Computed values

DFT-r2SCAN predicts that the antiphase boundary on (1 1 0) with displacement vector 1/2[1 -1 0] in L12 Al3Lu (remark: not checked against measurements) has an excess energy per unit area of the APB of 0.688 J m⁻².